Mo2S2SeTe, Br substitutional on Se (Br_{Se}) in a sheet, 1 in 6 | r2SCAN+rVV10 | net spin moment of the cell 1 μB | largest spin moment on one atom 0.429 μB
Ta2PtAl3 (R-3m, rhombohedral), neutral Pt-on-Al antisite defect (Pt_{Al}), 24-atom cell | GAM | density of states within about 0.4 eV of the Fermi level 0.560 states/eV per atom
CaGeO3 wollastonite, Pt substitutional on Ge (Pt_{Ge}) (site 2 of 3), 1 in 6 | GW (G₀W₀@r2SCAN) (remark: doubtful) | calculated widest gap near the Fermi level 2.537 eV
(100)-oriented CoGa2 surface (I4/mmm, tetragonal), 5.9 Å film | r2SCAN | mean distance to the nearest neighbour 2.386 Å | distance between the film's outermost nuclei 4.671 Å | shortest distance between two atoms 2.331 Å
TiWCu, (100) film, about 8 Å thick (on the ordered crystal's own axes), with Pt for the outermost Cu | HSE12s | density of states within about 0.2 eV of the Fermi level 0.515 states/eV per atom
Co2AgAl4 (R3m) | WC | net moment 0.20 μB/atom
V3Pd4 (Cmmm, orthorhombic), Ag substitutional on Pd (Ag_{Pd}) (15-fold site), 1 in 16 | r2SCAN+SOC | substitution energy 0.50 eV
(001)-oriented BiF2Cl surface (Cmcm, orthorhombic), 14.3 Å film | HSEsol (remark: doubtful: it includes the strain energy of another functional's geometry) | surface energy 0.29 J/m2
P, substitutional Te (Te_{P}) in a sheet, 1 in 48 | HSE06 (remark: doubtful) | work function 4.40 eV
ordered Sc3Ga0.25Al0.75 (P4/mmm, tetragonal), Mn substitutional on Sc (Mn_{Sc}) (site 3 of 5), 1 in 24 | MS-PBEl (remark: doubtful: it includes the strain energy of another functional's geometry) | substitution energy -0.12 eV
Na2Ba2UO2S4 (P-1, triclinic), neutral Ba self-interstitial (Ba_{i}), 44-atom cell | PBEsol | net spin moment of the cell 2 μB | largest spin moment on one atom 0.439 μB
BaAgVTe3 (P21/m, monoclinic) | PBEsol | net moment 0.34 μB/atom
RbCu2Br3 (Cmcm, orthorhombic), neutral Cu vacancy (V_{Cu}), 24-atom cell, from the pure elements | HSE06 (remark: doubtful: it includes the strain energy of another functional's geometry) | defect formation energy 1.01 eV
NaAcPb2S4 (I4/mmm), Hg substituting for Na, 1 in 4 | HSE06 | calculated widest gap near the Fermi level 0.566 eV | calculated gap between filled and empty levels 0.000 eV
Ca3Al4Sn2 (P31m), Ga substituting for Sn, 1 in 6 | r2SCAN | density of states within about 0.4 eV of the Fermi level 0.308 states/eV per atom
HfCoGe2 (P4/nmm, tetragonal), W substitutional on Hf (W_{Hf}), 1 in 8 | BLYP | substitution energy 2.40 eV
ordered Zr0.5Ti0.5Pd3 (P63/mmc, hexagonal) | PBEsol | bulk modulus 201 GPa
(11-20)-oriented PdNi2InSb surface (P3m1, trigonal), 8.4 Å film | v2-sregTM | density of states within about 0.2 eV of the Fermi level 0.608 states/eV per atom
InGa6P7 (Imm2), neutral P vacancy (site 4 of 4), 28-atom cell | PBEsol | calculated widest gap near the Fermi level 0.675 eV | calculated gap between filled and empty levels 0.000 eV
Zr2VFe3 (R-3m, rhombohedral) | r2SCAN+rVV10 (remark: doubtful) | density of states within about 0.4 eV of the Fermi level 0.775 states/eV per atom | spin polarisation near the Fermi level 19.41 % | largest spin moment on one atom 2.397 μB
Hf4ZrS8Te2 (P3m1), Se substituting for S (site 2 of 8), 1 in 24 | r2SCAN+SOC | density of states within about 0.4 eV of the Fermi level 0.212 states/eV per atom
Ba4BiI5 (Immm, orthorhombic), neutral Ba vacancy (V_{Ba}) (6-fold site), 30-atom cell, from the pure elements | HSE06 | defect formation energy 4.08 eV
Ca3Pd2Sn3 (P-1) | r2SCAN | density of states within about 0.4 eV of the Fermi level 0.371 states/eV per atom
alpha-ZrCr2, Y substitutional on Zr (Y_{Zr}), 1 in 8 | PET-OMAD-S (machine-learned potential) | substitution energy 1.28 eV
Sc2Ir3Zn (P-3m1), (11-20) surface, 13.3 Å film | optB86b-vdW | density of states within about 0.2 eV of the Fermi level 0.551 states/eV per atom
Hf4Nb2Al3C3 (C2/c, monoclinic), neutral C self-interstitial (C_{i}), 24-atom cell, from the pure elements | PBEsol (remark: doubtful: the cell, or its vacuum, may be too small for this result) | defect formation energy 1.13 eV
MgCdIn4O8 (C2/m, monoclinic), Pb substitutional on In (Pb_{In}) (6-fold site), 1 in 8 | r2SCAN | calculated widest gap near the Fermi level 0.396 eV | calculated gap between filled and empty levels 0.000 eV
Zr6MnSn2 (P-62m), neutral Zr-on-Sn antisite, 27-atom cell, from the pure elements | r2SCAN+SOC (remark: doubtful: it includes the strain energy of another functional's geometry) | defect formation energy 1.93 eV
Sr2Ba3CdPb2Te8 (C2/m, monoclinic) | r2SCAN | volume 38.4 Å³/atom
Cu4TiTe4 (I-42m, tetragonal) | revPBE0 | onset of strong absorption (10 per μm) 2.715 eV | reflectance at 589 nm 31.23 % | refractive index at 589 nm 3.534 | extinction coefficient at 589 nm 0.000 | refractive index at 193 nm 2.804 | extinction coefficient at 193 nm 2.151
A15 Ta3Au (Pm-3n) | optB88-vdW | density of states within about 0.4 eV of the Fermi level 1.124 states/eV per atom
Mg8Ag2In (Imm2, orthorhombic) | v2-sregTM | calculated band gap 0.00 eV